Calculated properties

## low-density amorphous InGaZnO₄ (5.24 g/cm³), In atom (bonded to 4 O; 3.10 Å from the defect) at an O vacancy (charge +2; the missing O was bonded to 2 In, 1 Ga and 1 Zn; nearest metals Zn at 1.9 Å, Ga at 2.0 Å, In at 2.3 Å, In at 3.1 Å and In at 3.6 Å)
r2SCAN results
remark: such values missed their lab check, which had only other elements; a learned potential made the glass; includes a lasting rearrangement of the glass
nuclear quadrupole interaction constant C_Q(¹¹⁵In): -194 MHz
η_Q: 0.64